Computed values

crystal  space group  case  theory  remark  result
ZrSe2Cl2  C2/m, No. 12  -  PET-OMAD-S+D3(BJ) (machine-learned potential)  -  min. optical phonon freq. at Γ (imag. as negative) 73.44 cm-1
(001) IrCo surface  I41/amd, No. 141  3.7 Å thick  r2SCAN meta-GGA  doubtful  magnetic moment 1.5 Bohr magnetons per atom
(10-10) PtAl4Si surface  R-3m, No. 166  7.3 Å thick  HSE06 hybrid DFT  doubtful: it includes the strain energy of another functional's geometry  surface energy 1.3 J/m^2
Ca2Ni2Ge  C2/c, No. 15  -  DFT (PBEsol)  -  volume per atom 18 A^3/atom
RuCu3S4  I-42m, No. 121  Cu_Ru[0], calculated in a cell of 32 atoms  r2SCAN meta-GGA  -  mean density of states in a window of roughly ±0.4 eV centred on EF 0.560 states/eV per atom
TaWS3Te  -  Sb substituting for Te in a sheet, 1 in 6  HSE06 hybrid DFT  -  mean density of states in a window of roughly ±0.4 eV centred on EF 0.323 states/eV per atom
(100) MnFeAl surface  P4/nmm, No. 129  5.6 Å thick  DFT (PBEsol)  -  mean density of states in a window of roughly ±0.2 eV centred on EF 0.941 states/eV per atom; spin polarisation of the electronic states near the Fermi level -7.16 %; maximum local spin moment 3.178 μ_B
La3Al4Si6  P-3m1, No. 164  Ba_La (6-fold site), 1 out of 12  r2SCAN meta-GGA  -  length of lattice vector a 4.196 angstrom; unit-cell parameter c 18.73 angstrom; average of the 6 shortest interatomic distances from the doping site 3.189 angstrom; change in average atomic volume 0.922 %
(11-20) Ta2Nb2CN surface  P3m1, No. 156  6.2 Å thick  DFT (PBEsol)  -  electron work function 3.6 eV
(100) SrAg2Zn2 surface  P4/nmm, No. 129  4.5 Å thick  HSE06 hybrid DFT  doubtful  mean density of states in a window of roughly ±0.2 eV centred on EF 0.383 states/eV per atom
Cu3Al  Pmmn  Au substituting for Cu (site 2 of 2), 1 in 24  r2SCAN meta-GGA  -  length of lattice vector a 4.213 angstrom; b lattice parameter 5.189 angstrom; unit-cell parameter c 4.487 angstrom; average of the 12 shortest interatomic distances from the doping site 2.646 angstrom; change in average atomic volume 1.772 %
Ca4Cu3Zn  Pmm2, No. 25  Cu_i[0], pure-element reservoirs, 32-atom supercell  DFT (PBEsol)  -  defect formation energy 0.8 eV